Simulation summary

With SCAN, we obtain for Sr<sub>2</sub>CaTe<sub>3</sub> in P-3m1 a ΔE<sub>f</sub> of -1.9 eV per atom. With DFT-r2SCAN, we obtain for Ba2SnO4 in Pbam a ΔE<sub>f</sub> of -2.5 eV per atom. Calculations on AuInPd<sub>2</sub> in P4mm with r²SCAN+D3(BJ)-ATM yield a ΔE<sub>f</sub> of -0.3 eV per atom. Calculations on BaRhAl<sub>6</sub> in P4/mmm with PET-OMAD-S (machine-learned potential) yield a ΔE<sub>f</sub> of -0.4 eV per atom. With SevenNet-0 (machine-learned potential), we obtain for Bi<sub>3</sub>O<sub>4</sub>Cl in P4/mmm a ΔE<sub>f</sub> of -1.3 eV per atom. Calculations on PbZn3O4 in P-4m2 with DFT-PBEsol yield a ΔE<sub>f</sub> of -1.3 eV per atom. With DFT (LDA), we obtain for Cd4HgTe5 in R3m a ΔE<sub>f</sub> of -0.2 eV per atom. With DFT (LDA), we obtain for TlCdPCl<sub>6</sub> in P312 a ΔE<sub>f</sub> of -0.9 eV per atom. Calculations on Be<sub>4</sub>Se<sub>3</sub>O in Amm2 with MACE-MPA-0 (machine-learned potential) yield a ΔE<sub>f</sub> of -1.0 eV per atom. Calculations on Sr<sub>2</sub>AuCu in Amm2 with OFR2 (remark: doubtful: it includes the strain energy of another functional's geometry) yield a ΔE<sub>f</sub> of -0.4 eV per atom. Calculations on HfSSe in P3m1 with rVV10 yield a ΔE<sub>f</sub> of -1.5 eV per atom. Calculations on LiBaGaBi<sub>2</sub> in I-4m2 with PBEsol+D3(BJ) (remark: doubtful: it includes the strain energy of another functional's geometry) yield a ΔE<sub>f</sub> of -0.6 eV per atom.